Computed values

CsAu in P-62m / r2SCAN+rVV10 / density: 6.86 g/cm³ / cohesive energy: 2.52 eV/atom [experimental value: CsAu (CsCl type, Pm-3m): density 7.065 g/cm³]
K2BaW2O8 in R-3m / r2SCAN, of the electrons alone, at long wavelengths / refractive index: 1.689 / birefringence: 0.041
In3SbTe2 in Immm / r2SCAN+rVV10 / density: 6.92 g/cm³ / energy above competing phases: 43 meV/atom / cohesive energy: 2.94 eV/atom / states at Fermi level: 0.27 per eV per atom
SbClF2 in P21/m / r2SCAN+D3 / magnetic moment: 0.0 μB/atom
Au4Hg2Pb in R-3m / DFT (r2SCAN) / magnetic moment: 0.0 μB/atom
Cs2BiF5 in P4/mmm / hybrid DFT (HSE06) / calculated least direct gap: 4.64 eV
Cu3TaTe2Se2 in Cmm2 / r2SCAN, averaged at 300 K / mean hole mass: 0.55 mₑ
NaLi5Sn2 in R3m / DFT (r2SCAN) / volume: 20 Å³/atom